First-principles data

According to RPBE ΔSCF on r2SCAN+rVV10 geometries, a Br atom (bonded to Hf; accepting an H bond from O; one of 4 alike) of intact adsorbed HfBr4 on TiN(111) with a complete O monolayer at the would-be N positions and 1/3 ML of H bound to O (adsorbate coverage of 1.08 per nm²) (remark: its lab check passed, but had no case like this; an idealized termination) has a core-level Br 3d5/2 binding energy (from the Fermi level, calibrated to one measured line) of 69.01 eV.

At the optB88-vdW//rev-vdW-DF2 level, Si2H6* → SiH3SiH2* + H* on Si-terminated C54-TiSi2(111) (8.8 preadsorbed Si/nm²) (1.36 nm² surface supercell) (remark: not checked against measurements) shows a reaction energy (each species adsorbed separately) of -0.55 eV.

At the transition-state theory on r2SCAN+rVV10 (no better than guessing on published processes) level, the initial uptake of tricarbonyl(trimethylenemethane)ruthenium after the inhibitor acetic acid (100 Pa; a full layer wherever it stays) on clean W(110) compared with amorphous SiO2 with an OH density of 4.1 nm⁻² (precursor gas at 10 Pa) (remark: this method missed its lab check on sticking probabilities; first steps on ideal surfaces, not a film's selectivity; one patch of a glass that a learned potential made; the reference surface relaxed to a lower form; the slab has a lower form; this approach missed its lab check on selectivity; uptake on SiO2 may be too high; uptake on W(110) is rough) shows a log10 of the uptake rate on W(110) over that on SiO2 (150 °C) of -1.1 and a log10 of the uptake rate on W(110) over that on SiO2 (250 °C) of -1.2.

According to PBE0-D3(BJ)//ωB97X-D3(BJ), gaseous Mo(PH3)⁻ (sextet, anion of: (phosphine)molybdenum) (remark: the ion is at best metastable) has an electronic energy of the octet relative to the sextet of 0.25 eV.

At the DFT-PBEsol level, NiPdGe (P4/nmm) (cell and coordinates from the r²SCAN meta-GGA) shows a mean Fermi velocity of 6.26 ×10⁵ m/s.

According to HSE06 ΔSCF on r2SCAN+rVV10 geometries, a C atom (in C8H20HfO4; bonded to 3 H and C; C-C 1.51 Å) of reacted Hf(OEt)4 (split into C6H15HfO3 (on O) and C2H5O (on Si)) on a-SiO2 (4.1 OH/nm²) (adsorbate coverage of 0.34 per nm²) (remark: not checked against measurements; one small patch, and a learned potential made the glass; the surface is metastable, as it has a lower form; other products may be lower) has a core-level C 1s binding-energy shift (relative to C bonded to 3 H and C in gaseous Hf(OEt)4) of 0.42 eV.

According to ωB97X-D3(BJ), gaseous iPr-fmd (name: the neutral radical of the N,N'-diisopropylformamidinato ligand) has a least positive Hirshfeld charge on one CH3 group of 0.01 e, a most positive Hirshfeld charge on one CH3 group of 0.02 e, a least positive Hirshfeld charge on one CH group of 0.04 e, a most positive Hirshfeld charge on one CH group of 0.11 e, a Hirshfeld charge on each N atom of -0.14 e and a lowest Hirshfeld spin population on one CH3 group of 0.01.

According to DFT-PBEsol, a 5-atom Rh cluster on a free monolayer of MoS2, with one top S in 16 missing (lowest form found, unreacted with the surface) (remark: the same calculation in r2SCAN+rVV10 missed its lab check) has an energy per atom relative to the bulk metal of 1.65 eV and a binding energy per atom against free atoms (positive if bound) of 5.03 eV.

At the HSE06 ΔSCF on r2SCAN geometries level, the complex formed by a substitutional selenium atom and nitrogen at an interstitial site (Se(Si)–N(i)) in diamond cubic silicon (charge +1, atom: Si with 3 Si at 2.34 to 2.37 Å and 1 Se at 2.45 Å, 2.4 Å from the defect) (remark: such values missed their lab check; one k-point can split like atoms by about 0.3 eV; the frozen core may make Si's shifts 10 to 20% too large) shows a core-level Si 2p binding-energy shift (relative to the perfect crystal) of 1.15 eV.

At the r2SCAN+rVV10 level, the coincidence interface of NiAl(110) with Ru(0001) (domain matching at 8:15 surface unit cells, 30° twist, Ru carrying strains of -0.2% and -2.2%) (remark: not checked against measurements; an idealized interface) shows a work of cleaving inside the NiAl, leaving its interfacial layer attached of 4.09 J/m².

At the harmonic transition-state theory on RPBE//rev-vdW-DF2 level, the reaction Ru(C2H5)Cp(CO)2* → Ru(C2H5)(CO)2* + (Cp)* on Ru(0001) precovered with 7.5 H per nm² (1.59 nm² surface supercell) (remark: DFT didn't follow the whole path; may be too fast, as any rise to the separated fragments isn't counted) shows a log10 of the forward rate constant in s⁻¹ (200 °C) of 6.1, a log10 of the forward rate constant in s⁻¹ (300 °C) of 7.3, a log10 of the forward rate constant in s⁻¹ (400 °C) of 8.2 and a log10 of the reaction probability per collision from the gas (300 °C, if the layer doesn't block it) of -12.1.

At the DFT-r2SCAN level, molybdenum (Mo) (Im-3m) (one-dimensional strain normal to (100), laterally clamped) shows a lowest phonon frequency (over a small supercell's wavevectors without the translations, negative if imaginary, at 6% tensile strain) of 2.95 THz and a lowest phonon frequency (over a small supercell's wavevectors without the translations, negative if imaginary, at 9% tensile strain) of 2.09 THz.

At the B2GP-PLYP-D3(BJ)//ωB97X-D3(BJ) level, the gas-phase dissociative electron attachment e⁻ + SiH3(OEt) → SiH3⁻ + OEt (remark: not checked against measurements; a structure keeps a stray imaginary mode) shows a thermochemical threshold energy at 0 K of 3.45 eV.

At the LAK on r2SCAN geometries level, an O atom (neighbours Ga at 1.99 Å (which has 5 O), Zn at 2.00 Å (4 O), In at 2.27 Å (6 O), In at 2.44 Å (6 O); H at 2.19 Å; 2.2 Å from the defect) at interstitial H (charge 0; as H on metal; nearest metals Zn at 1.7 Å, Ga at 2.2 Å, Ga at 2.7 Å, In at 2.9 Å and Zn at 3.2 Å) in melt-quenched amorphous InGaZnO4 (quench rate 3 K/ps) (remark: a learned potential made the glass; this form is never the stable one in HSE06) shows a net s spin on the atom (in its PAW sphere) of 0.009 electrons and a net p spin on the atom (in its PAW sphere) of 0.202 electrons.

According to LDA on r2SCAN+rVV10 geometries, a shorted capacitor of monoclinic (P21/c) Hf0.5Zr0.5O2 (001) between Ti-ended TiN(111) electrodes (8 cation planes thick, ordered alloy, clamped to the polar phase's lattice, twofold axis a along the polar phase's long axis, rock-salt TiN strained to fit the film, abrupt single-domain model) (remark: not checked against measurements) has an out-of-plane electric field in the film (magnitude) of 0.1 MV/cm.

According to r2SCAN+rVV10 with PBEsol's Born charges and ε∞, a coherent, periodic (111) multilayer of perovskite-phase SrTiO3 and BaZrO3 (3 and 1 cation planes in turn, stress-free, space group R3, pseudocubic axes a ≤ b ≤ c, single domain at 0 K and fixed strain) (remark: this method missed its lab check; functionals disagree on how polar it is; the cell is polar, so this may be a frozen ferroelectric's response; omits the quantum motion that keeps real SrTiO3 non-polar) has a permittivity between fields of ±1 MV/cm (normal to the layers) of 190, a polarization induced by 1 MV/cm (normal to the layers, in the stiffer sense) of 12.11 μC/cm², an energy density stored at 1 MV/cm (normal to the layers, in the stiffer sense) of 5.25 J/cm³, a polarization induced by 1 MV/cm (normal to the layers, in the softer sense) of 21.33 μC/cm² and an energy density stored at 1 MV/cm (normal to the layers, in the softer sense) of 9.66 J/cm³.

According to PBEsol on rescaled r2SCAN geometries, a free-standing 3.06 nm thick (111) film of NiAl (Pm-3m) (37 atomic layers, both faces Al-terminated, 300 K, current along [10-1]) (remark: not checked against measurements) has a ballistic conductance per width of 28.2 G₀/nm, a ballistic conductance per cross-sectional area of 0.716 ×10¹⁵ S/m², a ratio to the bulk's ballistic conductance per area of 0.694 and a ratio to the bulk's conductivity (at the same constant relaxation time) of 0.598.

At the ωB97M-V/SMD//B3LYP-D4 with 12 explicit outer waters plus a DLPNO-CCSD(T) correction found without them level, [Ga(H2O)6]³⁺ + C3H4N2 ⇌ [Ga(C3H4N2)(H2O)5]³⁺ + H2O in water (ligand, in any protonation state: pyrazole) (remark: the same calculation in ωB97M-V/SMD missed its lab check; the method's mean absolute error on like measurements is 2.3 log units) shows a log10 of the binding constant at 25 °C of 2.7.

At the PBEsol on rescaled r2SCAN geometries level, the In-Rh pair (In on Ag's site and Rh on Ag's site) in Ag (Fm-3m) (108-site supercell, 2.74 Å apart, on lattice sites 2.90 Å apart, sharing 4 host neighbours) (remark: the same calculation in r2SCAN missed its lab check on indium's pairs in Cu and Ag) shows a binding energy (positive if they attract) of 0.192 eV.

According to rev-vdW-DF2, an ordered monolayer of the alcohol C8H18O (R-OH → RO* + H*, R = octyl, H* on a surface anion) on unmodified WO3(001) in the monoclinic phase (1-molecule cell, 1.84 molecules/nm²) (remark: this kind of calculation missed its lab check; such changes were mostly too negative; protons moved, so the layer isn't quite the equation's product) has a change in work function on coating (the step in the vacuum level, with no band bending) of -1.15 eV.

According to r2SCAN+rVV10, a Pbcn Hf0.5Zr0.5O2 (100) slab in vacuum (6 cation layers) (indices in the a, b, c = 4.9, 5.7, 5.2 Å setting, Hf/Zr alternating plane by plane, adsorbate-free) (remark: not checked against measurements) has a spacing between cation layers 1 and 2 (counted from the surface, mean of both faces) of 2.451 Å, a spacing between cation layers 2 and 3 (counted from the surface, mean of both faces) of 2.484 Å and a spacing between cation layers 3 and 4 (counted from the surface, mean of both faces) of 2.470 Å.

At the PBE0-D3(BJ)/SMD//B3LYP-D4 level, the Zr–O bond-breaking reaction between HF2⁻ and Zr(OH)3-OSi(OH)3 (zirconium silicate in the cluster approximation) under aqueous conditions (3 extra explicit H2O, [etchant] = 1 M, incoming ligand coordinates to the metal first) (remark: this method missed its lab check; includes the metal's uptake of water; the metal may hold too few waters; forms with a further bridge, which can be much lower, were left out) shows a Gibbs energy of the third intermediate relative to the separated reactants (with the bond whole and a new group other than water on the metal, 25 °C) of -63.5 kJ/mol, a Gibbs energy of the fourth transition state relative to the separated reactants (Zr-O breaks, 25 °C) of -46.3 kJ/mol and a Gibbs energy of the product complex relative to the separated reactants (25 °C) of -69.5 kJ/mol.

At the r2SCAN-D4//ωB97X-D3(BJ) level, the gas-phase formation of IrClF5 and TiCl3F from IrF6 and TiCl4 via ligand exchange (remark: not checked against measurements; strong spin-orbit coupling is left out) shows an activation enthalpy at 298 K (from separated reactants, quartet path) of 129.1 kJ/mol.

According to ωB97X-D3(BJ), gaseous Pd(allyl)F (name: (allyl)fluoropalladium) has a Hirshfeld charge on the Pd atom of 0.59 e, a Hirshfeld charge on the allyl ligand of -0.08 e and a Hirshfeld charge on the F atom of -0.51 e.

According to scalar-relativistic PBE0, the Xe + Hf system (two neutral atoms in free space) (lowest-lying state found, measured from the free-atom dissociation limit) (remark: not checked against measurements; lacks spin-orbit coupling, which matters here) has an interaction energy (2 Å apart) of 7.960 eV, an interaction energy (2.2 Å apart) of 3.894 eV, an interaction energy (2.4 Å apart) of 1.887 eV, an interaction energy (2.6 Å apart) of 0.933 eV, an interaction energy (2.8 Å apart) of 0.485 eV and an interaction energy (3 Å apart) of 0.273 eV.

According to ωB97M-V//ωB97X-D3(BJ), the gas-phase dissociation Si(OMe)2(OEt)⁻ → Si(OMe)(OEt) + OCH3⁻ (remark: not checked against measurements) has a dissociation energy at 0 K of 2.70 eV.

According to DFT-HSE06, a Si dangling bond (backed by three Si, a model of the Pb1 centre) near the interface of interface between SiO2 and Si(001) (0.6 Å into the Si from interface 2, total charge 0, reaction: Si-H + HF → Si-F + H2) (remark: one path at one site in one model; the products have a lower arrangement; not checked against measurements) has a reverse barrier of 1.96 eV and a reaction energy (final less initial state) of -0.34 eV.

According to harmonic transition-state theory on RPBE//rev-vdW-DF2, the elementary step SiCl2I2* + * → SiCl2I* + I* on CoSi2(111) with Si termination (remark: the reactant is unbound in this method, so this means little) has a log10 of the forward rate constant in s⁻¹ (200 °C) of 7.0, a log10 of the forward rate constant in s⁻¹ (300 °C) of 8.1 and a log10 of the forward rate constant in s⁻¹ (400 °C) of 8.8.

According to rev-vdW-DF2, solid In(C11H24N3)3 (C11H24N3 has SMILES CCN(CC)C(=NC(C)C)[N-]C(C)C) (molecular crystal, space group C2/c, 2 formula units per primitive cell) has a density of 1.185 g/cm³ and a lattice constant along the unique axis of 12.747 Å.

According to r2SCAN+rVV10, tetragonal (P42/nmc) HfO2 with Al on 12.5% of the cation sites and compensating vacancies on 3.12% of the O sites (stress-free, one quasi-random Hf28Al4O62 cell) (remark: the tetragonal cell is distorted, and is tetragonal only on average) has an effective coordination number of Al of 4.4, a mean bond length of Al of 1.823 Å, an effective coordination number of Hf of 6.5, a mean bond length of Hf of 2.125 Å, an effective coordination number of O of 3.1 and a mean bond length of O of 2.076 Å.

According to HSE06 on r2SCAN geometries, a Zn atom (bonded to 4 O; 3.31 Å from the defect) at interstitial H (charge -1; as a hydroxyl; nearest metals Zn at 2.5 Å, Zn at 2.5 Å, Zn at 2.6 Å, Ga at 2.7 Å and In at 2.8 Å) in amorphous indium gallium zinc oxide with an atomic ratio of In:Ga:Zn = 1:1:2 (remark: such values missed their lab check; a learned potential made the glass; metals trap two of the electrons, and in HSE06 such forms are almost never as stable as charge +1; includes a lasting rearrangement of the glass) has a quadrupole coupling C_Q of ⁶⁷Zn of 22.8 MHz.

According to DFT-PBEsol, strontium-doped Hf0.5Zr0.5O2, monoclinic P21/c polymorph, 3.12% cation-site substitution, 1.56% of O sites vacant as compensation (epitaxial constraint: polar phase (111), biaxial strain +1%, orientation of lowest energy for this phase, 1 SQS, Zr16Hf15SrO63) (remark: not checked against measurements) has a mean static permittivity (at fixed strain) of 20.7, a static permittivity normal to the film (at fixed strain, with its long axis at about 55° to the film's normal, its twofold axis at about 55° to the film's normal and the normal within its obtuse angle) of 22.2, a mean optical permittivity of 5.27, a lowest principal static permittivity (at fixed strain) of 17.9, a middle principal static permittivity (at fixed strain) of 21.4 and a highest principal static permittivity (at fixed strain) of 22.7.